ZrIn3 (I4/mmm) by DFT-r2SCAN -> magnetic moment 0.00 μB/atom